Calculations on the (0001) Hf₃Sb surface (space group P6₃/mmc, No. 194) (10.3 Å thick film) with r2SCAN (remark: doubtful: it includes the strain energy of another functional's geometry) yield an E_surf of 1.22 J m⁻².

Calculations on the (112̄0) Pb₄SnTe₅ surface (space group R3̄m, No. 166) (9.1 Å thick film) with optB88-vdW (remark: doubtful: it includes the strain energy of another functional's geometry) yield an E_surf of 0.37 J m⁻².

With PBE, we obtain for the (100) YRu₂Si₂ surface (space group I4/mmm, No. 139) (4.1 Å thick film) (remark: doubtful: it includes the strain energy of another functional's geometry) an E_surf of 2.18 J m⁻².

With SCAN, we obtain for the (100) ordered In₀.₈Al₀.₂P₀.₄As₀.₆ surface (space group C2, No. 5) (9.4 Å thick film) (remark: doubtful: it includes the strain energy of another functional's geometry) an E_surf of 0.90 J m⁻².